{"formula": "substitutional Zr on the Si site at the Si-terminated CoSi2(111)/Ta-terminated WC-type TaN(0001) coincidence interface", "case": "solute on an Si site, 2.4 Å from the interface, 0.86 nm²/solute, 7:12 matched surface cells, rotated 10.9°, TaN strained by -2.2%/-2.2%", "xc": "DFT-r2SCAN", "remark": "not checked against measurements; an idealized interface, with no sites tried inside the TaN", "solute binding energy relative to a substitutional site in bulk CoSi2, negative if bound [eV]": -1.30}